Calculated properties

According to r²SCAN+rVV10, the SrO-terminated, hydroxylated and reconstructed tetragonal SrTiO3(001) surface with two-Sr-bridging OH and lattice OH, after exchanging 5.0 OH per nm² for Br (1.21 nm² surface cell) (remark: a rebuilt layer, which a real surface needn't reach; from a provisional projection) has an ICOHP_avg,before of retained Sr–O back bonds for surface Sr that ends up bonded to 2 added Br of -0.69 eV and a mean ICOHP per intact Sr–O back bond in the modified surface, surface Sr carrying 2 added Br of -0.66 eV.

At the r²SCAN+rVV10 level, the initially clean α-Al2O3(0001) surface with 7.3 O atoms per nm² each replaced by 2 F (1.37 nm² surface cell) (remark: a rebuilt layer, which a real surface needn't reach; from a provisional projection) shows an ICOHP_avg,before of retained Al–O back bonds for surface Al that ends up bonded to 2 added F of -5.43 eV and a mean ICOHP per intact Al–O back bond in the modified surface, surface Al carrying 2 added F of -5.03 eV.

According to r²SCAN+rVV10, initially clean rutile GeO2(110) with 5.6 O atoms per nm² each replaced by 2 Cl atoms (1.07 nm² surface cell) (remark: a rebuilt layer, which a real surface needn't reach; from a provisional projection; sensitive to the slab's thickness) has an ICOHP_avg,before of retained Ge–O back bonds for surface Ge that ends up bonded to 1 added Cl of -4.57 eV and a mean ICOHP per intact Ge–O back bond in the modified surface, surface Ge carrying 1 added Cl of -7.71 eV.